Calculated properties

Formula	Symmetry	Case	Theory	Remark	p-orbital spin population in the atom's PAW sphere [electrons]
monoclinic HfO2	P21/c	Ca on Hf's site next to S on O's site, charge +1, spin 1/2, on the O site with 3 Hf at a mean 2.08 Å, about C1 symmetry, nucleus: O with 3 Hf at 2.04 to 2.13 Å, 2.62 Å from the atom with the most spin	DFT-HSE06	this charge is never the stable one	0.027